DFT results

the short-circuited Mo(110)/Pca2_1-Hf$_{0.5}$Zr$_{0.5}$O$_{2}$(001)/Mo(110) heterostructure (8 cation planes thick, ordered alloy, bcc Mo strained to fit the film, abrupt single-domain model, polarization counted from cubic fluorite, with 1/2 F added for each outermost cation at its top interface, polarized away from the top interface) was studied in PBEsol with a finer k-mesh on r²SCAN+rVV10 geometries (remark: not checked against measurements; includes any change in the interface's reconstruction), where its energy change from the stoichiometric interface (relative to F2 at 0 K, uncorrected) equals -3.82 eV per F added.